Bi2AsTe(10-10) (#166), 6.5 Å slab
functional: HSE
calculated energy band gap: 0.00 eV

Mg2Pd4AuBi(11-20) (#166), 6.8 Å slab
functional: HSE
calculated energy band gap: 0.00 eV

In2AlAs3 (C2), (100) surface, 12.6 Å film
functional: HSE
calculated energy band gap: 1.58 eV

Ag2Cr2SiS6 (#12)
functional: HSE12
remark: not the ground state
calculated energy band gap: 2.16 eV

AgZnGa(11-20) (#156), 4.4 Å slab
functional: HSE
calculated energy band gap: 0.00 eV

Fe3Al4(100) (#139), 4.5 Å slab
functional: LDA+SOC
calculated energy band gap: 0.00 eV

Pd5AuIn6(001) (#10), 20.9 Å slab
functional: optB88-vdW
calculated energy band gap: 0.00 eV

Zr3NbPd2, (110) thin film, t_film ≈ 10 Å, surface ∥ parent {110}_cubic, outermost Pd → Ni
functional: HISS
calculated energy band gap: 0.00 eV

CsCaInBr6 (P312)
functional: mBEEF
calculated energy band gap: 3.53 eV

LaCuRhGe2(100) (#119), 6.3 Å slab
functional: HSE03
calculated energy band gap: 0.00 eV

Ca2Pb3As3O12Cl (#176)
functional: HISS
calculated energy band gap: 5.30 eV

beta-zinc molybdate(001), 9.7 Å slab
functional: HSE
calculated energy band gap: 4.68 eV
observed: bulk ZnMoO4 (wolframite, P2/c): band gap = 3.22 eV

SrCa2Cu9 (#12)
functional: HSE
calculated energy band gap: 0.00 eV

InGa3Al2N6(10-10) (#157), 14.5 Å slab
functional: N12-SX
calculated energy band gap: 3.34 eV

BaAg2(11-20) (#191), 14.4 Å slab
functional: mBEEF
calculated energy band gap: 0.00 eV

La3W2N6 (I4/mmm), (101) surface, 11.7 Å film
functional: GGA-PBEsol
calculated energy band gap: 0.00 eV

Ca2Pd2Ga(100) (#15), 19.1 Å slab
functional: HSE
calculated energy band gap: 0.00 eV

Fe2PVO7, (010) thin film, thickness ≈ 8 Å, indexed as {11-20} in the underlying hexagonal cell, S substituted for the outermost O
functional: HSE
calculated energy band gap: 1.38 eV

NbIr5 (P2/m)
functional: r²SCAN
calculated energy band gap: 0.00 eV

ScBN2 (P3m1), (11-20) surface, 9.1 Å film
functional: HSE
calculated energy band gap: 1.77 eV

Sc2ZrNiAu2Al3 (#38)
functional: HSE
calculated energy band gap: 0.00 eV

Ta3Mo(100) (#139), 9.2 Å slab
functional: DFT-LDA
calculated energy band gap: 0.00 eV

Hg3ZnS4, (010) thin film, thickness ≈ 8 Å, indices referred to the ordered cell
functional: HSE
calculated energy band gap: 1.92 eV

ReFeP (Pnma)
functional: HSE
calculated energy band gap: 0.00 eV

CoCuSn6(10-10) (#148), 8.8 Å slab
functional: BEEF-vdW
calculated energy band gap: 0.00 eV

Ta2WMn (P4/mmm), (110) surface, 6.6 Å film
functional: WC
calculated energy band gap: 0.00 eV

Cu3Ag3Al2 (#25)
functional: HSE
calculated energy band gap: 0.00 eV

FeAl3 (iron trialuminide) (#136), (001) face, 12.6 Å slab
functional: HLE17
remark: doubtful: the gap is so narrow that the bands may be crossed or inverted
calculated energy band gap: 0.10 eV

Mg2NF(001) (#141), 7.5 Å slab
functional: HSE12s
calculated energy band gap: 2.89 eV

CaRuCuSi2, (100) thin film, ~8 Å thick
functional: HSE12s
calculated energy band gap: 0.00 eV

KHgTlTe(110) (#216), 5.7 Å slab
functional: vdW-DF-cx
remark: doubtful: the cells may differ in a second way, such as a distortion that only some of them made, so their differences needn't come from the stated change
calculated energy band gap: 1.38 eV

PdCo3SiGe3 (#8)
functional: HSE
calculated energy band gap: 0.00 eV